Calculated properties

IrCoAl₂ (P4/mmm, no. 123), (110) surface plane, 8.3-Å-thick slab; SevenNet-0 (machine-learned potential); surface energy per unit area 2.02 J m⁻²